{"formula": "Bi2AsTe", "sg": "R-3m, #166", "xc": "r2SCAN+rVV10", "shear modulus [GPa]": 14.3, "Young's modulus [GPa]": 39.8, "Poisson ratio": 0.39, "density [g/cm³]": 8.69, "hydrostatic bulk modulus [GPa]": 61.0, "universal anisotropy index": 26}
{"formula": "Sr2MgIr3As4", "sg": "P-4m2, #115", "xc": "r²SCAN", "formation energy [eV/atom]": -0.7}
{"formula": "Ba3CuZn3", "sg": "C2/m", "xc": "r²SCAN", "electrons per atom (filled shells, Ba 5p)": 6.0, "band centre from the Fermi level (filled shells, Ba 5p) [eV]": -14.27, "electrons per atom (filled shells, Cu 3d)": 9.9, "band centre from the Fermi level (filled shells, Cu 3d) [eV]": -2.93, "electrons per atom (filled shells, Zn 3d)": 10, "band centre from the Fermi level (filled shells, Zn 3d) [eV]": -7.36}
{"formula": "RbNa2Te4", "sg": "C2/c, #15", "xc": "r2SCAN+rVV10", "electrons per atom (filled shells, Rb 4p)": 6.0, "band centre from the Fermi level (filled shells, Rb 4p) [eV]": -11.31, "electrons per atom (filled shells, Te 5s)": 1.9, "band centre from the Fermi level (filled shells, Te 5s) [eV]": -10.66, "electrons per atom (filled shells, Te 5p)": 4.5, "band centre from the Fermi level (filled shells, Te 5p) [eV]": -2.16}